{"compound": "atomic B adsorbed on Si-terminated MnP-type RhSi(011) (axes b < a < c)", "method": "rev-vdW-DF2", "d_min(B–Si), adsorbate B to surface Si [Å]": 1.95, "d_min(B–Rh), adsorbate B to surface Rh [Å]": 2.15}
{"compound": "B adsorbed atomically on PtSi(011) with Si termination (axes b < a < c)", "method": "rev-vdW-DF2", "d_min(B–Si), adsorbate B to surface Si [Å]": 1.92, "d_min(B–Pt), adsorbate B to surface Pt [Å]": 2.26}
{"compound": "surface-bound B2 on silicon-terminated C54-TiSi2(111)", "method": "rev-vdW-DF2", "d_min(B–Si), adsorbate B to surface Si [Å]": 1.98, "d_min(B–Ti), adsorbate B to surface Ti [Å]": 2.29, "boron–boron bond length in the adsorbate [Å]": 1.67}
{"compound": "BBB(ads) on CoSi2(111) with Si termination", "method": "rev-vdW-DF2", "remark": "a pose that displaces a surface atom is lower", "d_min(B–Si), adsorbate B to surface Si [Å]": 1.98, "d_min(B–Co), adsorbate B to surface Co [Å]": 2.04, "maximum B–B bond distance in the adsorbate [Å]": 1.68}